With r²SCAN+rVV10, we obtain for the reaction BH3(g) → BH2* + H* (dissociative adsorption) at the two atoms of one dimer (bare Si and bare Si) on clean Si(001)-2×1, strained by +3.0% in its plane (2.51 nm² cell) a zero-point correction to the activation barrier (from the adsorbed state) of -0.04 eV, a zero-point correction to the transition-state energy (relative to the separated reactants) of 0.06 eV, a zero-point correction to the adsorption energy before reaction of 0.10 eV and a zero-point correction to the reaction energy (from the separated reactants to the product) of 0.07 eV.